First-principles data

1. amorphous In-Zn oxide (In:Zn = 5:1), O atom (bonded to 3 In; 3.46 Å from the defect) at interstitial H (charge -1; as a hydroxyl; nearest metals Zn at 2.3 Å, Zn at 2.6 Å, In at 2.7 Å, In at 2.7 Å and In at 3.0 Å): DFT (r2SCAN) (remark: such values missed their lab check; a learned potential made the glass; it may ionize in a larger cell; metals trap two of the electrons, and in HSE06 such forms are almost never as stable as charge +1; includes a lasting rearrangement of the glass) ¹⁷O quadrupolar coupling constant C_Q 5.53 MHz, electric field gradient asymmetry parameter 0.28
2. indium gallium oxide (amorphous, 1 In per 2 Ga), O atom (bonded to 4 Ga; to 3 Ga without the defect; 2.31 Å from the defect) at interstitial H (charge -1; as H on metal; nearest metals Ga at 1.5 Å, Ga at 1.9 Å, Ga at 2.8 Å, In at 3.0 Å and Ga at 3.1 Å): DFT (r2SCAN) (remark: such values missed their lab check; a learned potential made the glass; usually not the lowest form at this charge) ¹⁷O quadrupolar coupling constant C_Q 4.24 MHz, electric field gradient asymmetry parameter 0.66
3. amorphous InGaZnO_x (In/Ga/Zn molar ratio 3/2/1), O atom (bonded to 2 In, 1 Ga and 1 Zn; to 2 In and 1 Ga without the defect; 3.01 Å from the defect) at an O vacancy holding one H (charge +1; as H on metal; the missing O was bonded to 1 In, 1 Ga and 1 Zn; nearest metals Ga at 1.8 Å, In at 2.1 Å, Zn at 2.3 Å, Ga at 3.1 Å and In at 3.7 Å): HSE06 on r2SCAN geometries (remark: such values missed their lab check; a learned potential made the glass; the sign means little, as η is near 1) ¹⁷O quadrupolar coupling constant C_Q 3.07 MHz
4. gallium zinc oxide (amorphous, 1 Ga per 5 Zn), O atom (bonded to 4 Zn; 3.26 Å from the defect) at an O vacancy holding one H (charge +1; as H on metal; the missing O was bonded to 5 Zn; nearest metals Zn at 1.9 Å, Zn at 2.3 Å, Zn at 2.3 Å, Zn at 2.4 Å and Zn at 2.7 Å): LAK on r2SCAN geometries (remark: such values missed their lab check; a learned potential made the glass) ¹⁷O quadrupolar coupling constant C_Q 3.37 MHz
5. amorphous InGaZnO_x (In/Ga/Zn molar ratio 1/3/6), O atom (bonded to 2 Ga and 2 Zn; 3.79 Å from the defect) at an O vacancy holding one H (charge -1; as H on metal; the missing O was bonded to 1 In, 1 Ga and 2 Zn; nearest metals Zn at 1.6 Å, Zn at 1.8 Å, Ga at 2.2 Å, In at 2.3 Å and Zn at 2.6 Å): DFT (r2SCAN) (remark: such values missed their lab check; a learned potential made the glass; it may ionize in a larger cell; metals trap two of the electrons, and in HSE06 such forms are almost never as stable as charge +1) ¹⁷O quadrupolar coupling constant C_Q 4.31 MHz, electric field gradient asymmetry parameter 0.47
6. indium gallium oxide (amorphous, 1 In per 1 Ga), O atom (bonded to 1 In and 2 Ga; 3.52 Å from the defect) at an O vacancy with one H 3.4 Å away (charge -1; as H on metal; the missing O was bonded to 3 In and 1 Ga; the metals nearest to the vacant site are In at 1.5 Å, In at 2.0 Å, Ga at 2.2 Å, In at 3.3 Å and Ga at 3.6 Å): HSE06 on r2SCAN geometries (remark: such values missed their lab check; a learned potential made the glass; metals trap two of the electrons, and in HSE06 such forms are almost never as stable as charge +1) ¹⁷O quadrupolar coupling constant C_Q 4.80 MHz
7. amorphous InGaZnO_x (In/Ga/Zn molar ratio 2/1/2), O atom (bonded to 3 In and 1 Ga; 3.05 Å from the defect) at an O vacancy holding two H (charge 0; as two H on metals; the missing O was bonded to 3 In and 1 Zn; nearest metals In at 2.0 Å, Zn at 2.1 Å, In at 2.2 Å, In at 2.3 Å and Zn at 3.6 Å): HSE06 on r2SCAN geometries (remark: such values missed their lab check; a learned potential made the glass) ¹⁷O quadrupolar coupling constant C_Q -4.14 MHz
8. indium zinc oxide (amorphous, 1 In per 1 Zn), O atom (bonded to 4 In; 2.93 Å from the defect) at interstitial H (charge -1; as H on metal; nearest metals In at 1.8 Å, In at 2.7 Å, Zn at 2.9 Å, In at 2.9 Å and Zn at 3.5 Å): HSE06 on r2SCAN geometries (remark: such values missed their lab check; a learned potential made the glass; the structure isn't a minimum in HSE06; usually not the lowest form at this charge) ¹⁷O quadrupolar coupling constant C_Q 1.95 MHz